According to HISS, Ni4Au2Cu2Ag (Cm) has a D(E) averaged from about 0.4 eV below to about 0.4 eV above EF of 0.223 states/eV per atom, a spin polarization around the Fermi energy of -7.83 % and a max. atomic spin moment ms of 0.976 Bohr magnetons.

According to PBEsol, a cobalt atom occupying a platinum lattice site (site 3 of 3) in orthorhombic Ga3Pt4CaSr2 (C222) (1 in every 12 substituted) has a D(E) averaged from about 0.4 eV below to about 0.4 eV above EF of 0.494 states/eV per atom.

At the r2SCAN level, monoclinic Ni2Ir4WMo5 (Cm) shows a mass density of 15.00 g/cc, an average nearest-neighbor distance of 2.678 Å, an a of 26.67 Å, a unit cell dimension b of 2.745 Å, a lattice parameter c of 4.764 Å and a lattice angle β of the conventional cell of 100.3 °.

At the r2SCAN+rVV10 level, the (010) surface plane of monoclinic NiPt2Fe3 (C2/m) (7.9 Å thick layer) (remark: doubtful: it includes the strain energy of another functional's geometry) shows an E_surf of 2.48 J m⁻².